DFT results

Calculations on a Si–Ge defect pair (Si_Al–Ge_Al) in aluminum nitride (charge +1, spin 1/2, about Cs symmetry, nucleus: Al with 4 N at 1.88 to 1.90 Å, 3.16 Å from the atom with the most spin, mean of 2 alike) with PBEsol on HSE06 geometries (remark: this charge is never the stable one) yield a net spin on the atom (in its Voronoi cell) of 0.009 electrons.
Calculations on an Y–Y defect pair (Y_Hf–Y_Hf) in hafnon (hafnium orthosilicate) (charge 0, spin 1, about C2h symmetry, nucleus: Y with 8 O at 2.13 to 2.45 Å, part of the defect, 2.35 Å from the atom with the most spin, mean of 2 alike) with DFT-HSE06 yield a net spin on the atom (in its Voronoi cell) of -0.010 electrons, a net s spin on the atom (in its PAW sphere) of -0.001 electrons, a net p spin on the atom (in its PAW sphere) of -0.007 electrons, a net d spin on the atom (in its PAW sphere) of -0.012 electrons and a net f spin on the atom (in its PAW sphere) of -0.001 electrons.
With DFT-HSE06, we obtain for Mn at a substitutional site (Mn_Ge) in germanium (at the measured lattice, charge -1, spin 2, about Cs symmetry, nucleus: Ge with 4 Ge at 2.42 to 2.46 Å, 4.06 Å from the atom with the most spin, mean of 2 alike) a net spin on the atom (in its Voronoi cell) of 0.012 electrons, a net s spin on the atom (in its PAW sphere) of 0.003 electrons and a net p spin on the atom (in its PAW sphere) of 0.005 electrons.
Calculations on a F–F defect pair (F_O–F_O) in ordered Hf0.5Zr0.5O2 in Pc, monoclinic (polar orthorhombic phase, Hf and Zr in alternate (001) planes, charge +1, spin 1/2, on the O site with 1 Hf and 2 Zr at a mean 2.11 Å and the O site with 2 Hf and 1 Zr at a mean 2.11 Å, about C1 symmetry, nucleus: Zr with 7 O at 2.06 to 2.26 Å, 3.42 Å from the atom with the most spin) with PBEsol on HSE06 geometries (remark: this charge is never the stable one) yield a net spin on the atom (in its Voronoi cell) of 0.035 electrons.